Simulation summary

cubic K₃ScF₆ in Fm3̄m
functional: DFT-r2SCAN
absorption edge at α = 10 μm⁻¹: 8.142 eV
reflectance R at λ = 589 nm: 3.074 %
n at 589 nm: 1.425
k at 589 nm: 0.000
n at 193 nm: 1.560
k at 193 nm: 0.000

monoclinic lead hafnium zirconium oxide Pb₂Hf₂ZrO₈ in C2/m, 15 GPa
functional: DFT-r2SCAN
absorption edge at α = 10 μm⁻¹: 4.191 eV
reflectance R at λ = 589 nm: 15.28 %
n at 589 nm: 2.284
k at 589 nm: 0.000
n at 193 nm: 2.705
k at 193 nm: 1.162

monoclinic aluminum tantalum niobium oxide Al₂TaNbO₈ in P2
functional: DFT-HSE06
absorption edge at α = 10 μm⁻¹: 5.308 eV
reflectance R at λ = 589 nm: 12.77 %
n at 589 nm: 2.112
k at 589 nm: 0.000
n at 193 nm: 2.771
k at 193 nm: 0.894

rhombohedral Mg2 S4 Te1 Zn3 in R3m
functional: DFT-r2SCAN
absorption edge at α = 10 μm⁻¹: 3.855 eV
reflectance R at λ = 589 nm: 17.67 %
n at 589 nm: 2.450
k at 589 nm: 0.006
n at 193 nm: 2.369
k at 193 nm: 2.007

tetragonal cesium thallium chloride Cs₂TlCl₅ in I4mm
functional: DFT-HSE06
absorption edge at α = 10 μm⁻¹: 4.252 eV
reflectance R at λ = 589 nm: 6.509 %
n at 589 nm: 1.685
k at 589 nm: 0.000
n at 193 nm: 1.810
k at 193 nm: 0.922

triclinic Al3 In1 P4 S12 Se4 in P1, in the Al₃GaP₄S₁₂Se₄ lattice
functional: DFT-HSE06
absorption edge at α = 10 μm⁻¹: 4.040 eV
reflectance R at λ = 589 nm: 17.20 %
n at 589 nm: 2.417
k at 589 nm: 0.000
n at 193 nm: 2.376
k at 193 nm: 1.650

triclinic tin lead oxide SnPb₅O₈ in P1̄
functional: r²SCAN+rVV10
absorption edge at α = 10 μm⁻¹: 3.043 eV
reflectance R at λ = 589 nm: 18.87 %
n at 589 nm: 2.536
k at 589 nm: 0.000
n at 193 nm: 1.583
k at 193 nm: 1.402

monoclinic O8 Se3 Te1 in Pm, +2% [010] uniaxial strain
functional: r²SCAN+D3(BJ)
absorption edge at α = 10 μm⁻¹: 4.274 eV
reflectance R at λ = 589 nm: 14.15 %
n at 589 nm: 2.206
k at 589 nm: 0.000
n at 193 nm: 2.102
k at 193 nm: 1.510

monoclinic Ba1 Cd1 Ge1 S4 in P2₁/m
functional: TASK
absorption edge at α = 10 μm⁻¹: 4.295 eV
reflectance R at λ = 589 nm: 14.50 %
n at 589 nm: 2.230
k at 589 nm: 0.000
n at 193 nm: 2.612
k at 193 nm: 1.502

beta-beryllium monoxide, +1% biaxial strain parallel to (100)
functional: DFT-HSE06
absorption edge at α = 10 μm⁻¹: 9.740 eV
reflectance R at λ = 589 nm: 5.708 %
n at 589 nm: 1.628
k at 589 nm: 0.000
n at 193 nm: 1.724
k at 193 nm: 0.000
observed: unstrained BeO (hexagonal, P63mc): refractive index 1.72 (at 589 nm)

triclinic Cu1 Ge1 Li1 Mg1 S1 Te3 in P1
functional: GW (G0W0@r²SCAN)
absorption edge at α = 10 μm⁻¹: 2.016 eV
reflectance R at λ = 589 nm: 31.10 %
n at 589 nm: 3.391
k at 589 nm: 0.635
n at 193 nm: 2.347
k at 193 nm: 1.897

Na3Ag3Sb2 in R-3m
functional: evGW@r²SCAN
absorption edge at α = 10 μm⁻¹: 1.268 eV
reflectance R at λ = 589 nm: 49.79 %
n at 589 nm: 4.378
k at 589 nm: 2.439
n at 193 nm: 0.910
k at 193 nm: 1.612